According to PET-OMAD-S (machine-learned potential), Hf2Au (I4/mmm, no. 139) (+2.4% biaxial (001) strain at constant perpendicular cell length) has a strain energy of 17.76 meV per atom and a direction-averaged in-plane stress σ_ip (positive for tension) of 5.722 GPa.

According to PET-OMAD-S (machine-learned potential), rock-salt SrS (under uniaxial strain of +2.4% in the [111] direction) has a strain energy of 2.954 meV per atom and a uniaxial stress (tension positive) of 1.539 GPa.

At the r2SCAN level, rock-salt CsF (Fm-3m) (-3% biaxial strain in the (001) plane, other dimensions held) (remark: doubtful) shows a strain energy of 12.93 meV per atom.

At the PBEsol level, rock-salt PbSe (under uniaxial strain of +4.5% in the [001] direction) shows a strain energy of 19.95 meV per atom and a uniaxial stress (tension positive) of 4.604 GPa.

According to GFN1-xTB (tight binding), Al2PAs (P-4m2, no. 115) (under biaxial strain of +1% in the (001) plane) has a strain energy of 1.222 meV per atom and a direction-averaged in-plane stress σ_ip (positive for tension) of 0.897 GPa.

According to PBEsol+D3, B3 BeTe (+1.6% biaxial (001) strain at constant perpendicular cell length) has a strain energy of 4.545 meV per atom and a direction-averaged in-plane stress σ_ip (positive for tension) of 2.102 GPa.

At the non-SCC DFTB (tight binding) level, beta-cristobalite SiO2 (I-42d) (+2% uniaxial strain along [001], other dimensions held) shows a strain energy of 1.886 meV per atom and a uniaxial stress (tension positive) of 2.168 GPa.

At the LDA level, CuAu-ordered Ga2PAs (under biaxial strain of -1% in the (001) plane) shows a strain energy of 1.798 meV per atom and a direction-averaged in-plane stress σ_ip (positive for tension) of -1.383 GPa.

At the PET-OMat-S (machine-learned potential) level, AlH3 (R-3c, no. 167) (under biaxial strain of +1.5% in the (0001) plane) shows a strain energy of 0.508 meV per atom and a direction-averaged in-plane stress σ_ip (positive for tension) of 0.506 GPa.

At the PET-OMAD-S (machine-learned potential) level, 2H-SiC (P63mc) (+4.5% biaxial strain in the (10-10) plane) shows a strain energy of 63.93 meV per atom and a direction-averaged in-plane stress σ_ip (positive for tension) of 20.33 GPa.

According to PBEsol, zinc-blende ZnSe (F-43m, no. 216) (under uniaxial strain of -0.8% in the [001] direction) has a strain energy of 0.278 meV per atom and a uniaxial stress (tension positive) of -0.389 GPa.

According to PET-MAD-S 1.6 (machine-learned potential), rock-salt TiC (Fm-3m, no. 225) (under uniaxial strain of -1.5% in the [111] direction, other dimensions fixed) has a strain energy of 3.494 meV per atom and a uniaxial stress (tension positive) of -7.207 GPa.

At the PET-OMat-S (machine-learned potential) level, rock-salt SrTe (under biaxial strain of +1.2% in the (111) plane) shows a strain energy of 1.838 meV per atom and a direction-averaged in-plane stress σ_ip (positive for tension) of 0.643 GPa.

According to SevenNet-0 (machine-learned potential), zinc-blende AlAs (F-43m, no. 216) (under uniaxial strain of +4.5% in the [001] direction, other dimensions fixed) has a strain energy of 14.09 meV per atom and a uniaxial stress (tension positive) of 4.112 GPa.

At the PBEsol level, C (Fd-3m) (+2% biaxial strain in the (001) plane, other dimensions held) shows a strain energy of 16.01 meV per atom and a direction-averaged in-plane stress σ_ip (positive for tension) of 22.33 GPa.

At the r2SCAN level, zinc-blende BAs (under uniaxial strain of -1.5% in the [110] direction) shows a strain energy of 3.241 meV per atom and a uniaxial stress (tension positive) of -5.038 GPa.